{"formula": "Kr", "sg": "Fm-3m, No. 225", "xc": "rVV10", "total energy relative to the hexagonal close-packed (A3) phase [meV atom⁻¹]": 0.01}